Simulation summary

At the DFT (r2SCAN) level, HfSiO4 with a crystalline ZrN overlayer (remark: a learned potential made the glass) shows a work function of the separated electrode of 2.165 eV and an ideal work of separation with unrelaxed surfaces of 1.446 J m-2.

According to r²SCAN+rVV10, R3m BaTiO3(11-20) on P21/c LaVO4(010) has an interfacial work of separation of 1.39 J m-2, a shortest nearest-neighbor distance across the interface of 2.19 Å and an interface dipole (ID) of -0.22 eV.

According to r²SCAN+rVV10, PdCu3(111) [Pm-3m] on a Ru(0001) [P63/mmc] substrate has an interfacial work of separation of 4.40 J m-2, a shortest nearest-neighbor distance across the interface of 2.64 Å and a Φ(film) − Φ(substrate) of -0.30 eV.

At the r²SCAN+rVV10 level, TiAl3(112) [I4/mmm] on a MgB7(011) [Imma] substrate (remark: this method failed a lab check: work of separation) shows an interfacial work of separation of 3.08 J m-2.

According to r²SCAN+rVV10, CaIn2P2(10-10) [P63/mmc] on a CsAu(110) [Pm-3m] substrate has an interfacial work of separation of 0.57 J m-2, a shortest nearest-neighbor distance across the interface of 2.75 Å and an interface dipole (ID) of 1.57 eV.

At the r²SCAN+rVV10 level, Mo5Si3(100) [I4/mcm] on a MgTa2O6(100) [P42/mnm] substrate shows a shortest nearest-neighbor distance across the interface of 1.99 Å and an interface dipole (ID) of -0.99 eV.

At the r²SCAN+rVV10 level, Sr2Si(001) [Pnma] on a ThOTe(001) [P4/nmm] substrate shows an interfacial work of separation of 0.67 J m-2, a shortest nearest-neighbor distance across the interface of 3.35 Å and an interface dipole (ID) of -1.98 eV.

According to r²SCAN with hybrid band edges, a Zr0.7P0.3O1.84N0.2/4H-SiC gate stack (remark: a learned potential made the glass; this method failed a lab check: barrier for electrons) has an electron tunneling barrier of 1.14 eV.

At the DFT (r2SCAN) level, a Hf0.8Sr0.2O1.8/4H-SiC gate stack (remark: a learned potential made the glass) shows a density of the dielectric of 7.828 g/cc and a gate dielectric optical permittivity ε_opt of 3.767.

At the r²SCAN+rVV10 with HSE06 band edges level, Fd-3m TiW(100) [bcc (100)] on Cmce Ba5Sb4(001) (remark: this method failed a lab check: a barrier's change between two metals on one substrate) shows an electron Schottky barrier of 0.21 eV and a hole Schottky barrier of 0.51 eV.

According to r²SCAN+rVV10 with HSE06 band edges, Pbam PbZrO3(100) on P-4m2 HgCdTe2(100) [zincblende (110)] has a valence band lineup (film measured from the substrate) of -0.84 eV and a conduction band lineup (film measured from the substrate) of 2.26 eV.

At the DFT (r2SCAN) level, ZrO2 with an In3Au overlayer (remark: a learned potential made the glass) shows a work function of the separated electrode of 3.949 eV and an ideal work of separation with unrelaxed surfaces of 0.442 J m-2.

According to r²SCAN+rVV10 with dielectric-dependent hybrid r²SCAN band edges, MgGeP2(110) [I-42d] grown on CuAlSe2(110) [I-42d] (remark: not checked against measurements) has a valence band lineup (film measured from the substrate) of -0.07 eV and a conduction band lineup (film measured from the substrate) of -0.37 eV.

According to r²SCAN with hybrid band edges, amorphous B2Hf2O7 on GaP (remark: a learned potential made the glass; this method failed its lab check) has an electron tunneling barrier of 2.254 eV and a hole tunneling barrier of 2.831 eV.

According to r²SCAN+rVV10 with HSE06 band edges, SrZrO3(010) [Pnma] grown on BaZrN2(001) [P4/nmm] has a valence band lineup (film measured from the substrate) of -1.90 eV and a conduction band lineup (film measured from the substrate) of 1.42 eV.

At the DFT (r2SCAN) level, a Ba0.5Y0.5O1.07N0.12/Si gate stack (remark: a learned potential made the glass; this method failed its lab check) shows a density of the dielectric of 4.915 g/cc and a gate dielectric optical permittivity ε_opt of 3.822.